Calculated properties

diamond cubic silicon in #227, N on a lattice site paired with a lattice vacancy, charge 0, spin 1/2, about Cs symmetry, nucleus: Si with 4 Si at 2.36 Å, 3.8 Å from the atom with the most spin by PBEsol on HSE06 geometries (remark: the isotropic part lacks core polarization) → ²⁹Si isotropic hf coupling (Axx + Ayy + Azz)/3 -20.9 MHz, A_dip(²⁹Si) (A∥ = A_iso + 2A_dip) -4.36 MHz